Calculated properties

Zr<sub>3</sub>NbN<sub>4</sub> in No. 65 / DFT-PBEsol / E<sub>form</sub> -1.74 eV per atom